{"compound": "triclinic Ru1 Sb3 Sr3", "space_group": "P1", "method": "r2SCAN", "formation energy [eV/atom]": -0.93}
{"compound": "monoclinic Hf1 Nb2 O5", "space_group": "P21/c", "method": "r2SCAN", "formation energy [eV/atom]": -3.01}
{"compound": "rhombohedral Zr2C (dizirconium carbide)", "space_group": "R-3m", "system": "non-spin-polarized", "method": "r2SCAN", "formation energy [eV/atom]": -0.72}
{"compound": "tetragonal K2 Po4 Rb2 Zr1", "space_group": "P-4", "method": "r2SCAN", "formation energy [eV/atom]": -1.02}
{"compound": "rhombohedral Be1 Co3 Cu1 Si3", "space_group": "R3", "method": "r2SCAN", "cell volume per atom [Å3/atom]": 10.5}
{"compound": "Li12MnO7", "space_group": "R-3m", "method": "r2SCAN+U", "cell volume per atom [Å3/atom]": 8.2}
{"compound": "monoclinic N4 Si1 Ti2", "space_group": "P21/m", "method": "r2SCAN", "cell volume per atom [Å3/atom]": 10.5}
{"compound": "rhombohedral Hg1 Mn1 S2", "space_group": "R3m", "method": "r2SCAN", "formation energy [eV/atom]": -0.64}
{"compound": "Ti3CrCo4Si4", "space_group": "Pm", "method": "PBEsol", "formation energy [eV/atom]": -0.78}
{"compound": "Ga2SbAs", "space_group": "I-42d", "method": "DD-r2SCANH with spin-orbit coupling", "energy by which the lowest direct gap exceeds the band gap with the DD-r2SCANH functional [eV]": 0.00}
{"compound": "monoclinic Gd2 Ni2 O5", "space_group": "P21/m", "method": "r2SCAN+U", "theoretical Eg [eV]": 2.83}
{"compound": "tetragonal Cu1 Li1 O2 Sr1", "space_group": "P4122", "method": "r2SCAN", "ρ [g/cm³]": 4.45, "energy relative to competing phases [meV per atom]": 106, "atomization energy per atom [eV/atom]": 4.47}